## (0001) face of beta-Si3N4 bearing 6.0 NH2 and 6.0 NH species per square nanometre, C atom (in a molecule with no bond to the surface; bonded to 4 C; one of 2 alike) of intact adsorbed 2,2,6,6-tetramethyl-3,5-heptanedione (enol), coverage 0.67 × 10¹⁴ cm⁻²
HSE06 ΔSCF on r2SCAN+rVV10 geometries results
remark: its lab check passed, but had no case like this
BE(C 1s) relative to E_vac of the surface prior to adsorption (single-line experimental calibration): 290.05 eV

## clean Pd(111) surface, C atom (bonded to O and Mo; one of 3 alike) of intact adsorbed Mo(CO)6, coverage 0.95 × 10¹⁴ cm⁻²
r2SCAN ΔSCF on r2SCAN+rVV10 geometries results
remark: its lab check passed, but had no case like this; at best metastable, as a reacted form is lower
C 1s binding energy (referenced to the Fermi level, calibrated to one measured line): 285.77 eV